DFT results

ZrCo3B (Pm-3m)
functional: DFT-LDA
bulk modulus: 247 GPa

orthorhombic Ga4 La2 Lu1 Zr3 (C222, no. 21)
functional: HSE
theoretical band gap: 0.00 eV

triclinic Al1 Ga1 O1 S3 Zn1 (P1, no. 1)
functional: GGA-PBEsol
energy of formation: -1.16 eV/atom

rhombohedral Ge4 Si1 Sn3 (R3m, no. 160)
functional: GGA-PBEsol
remark: without LO-TO splitting
top optical phonon: 359 cm-1